| crystal | symmetry | functional | cell volume per atom [Å^3/atom] |
|---|---|---|---|
| NiCo2B | No. 62 | DFT (r2SCAN) | 9.3 |
| CaSc4Rh5 | P4/mmm | DFT (r2SCAN) | 17.1 |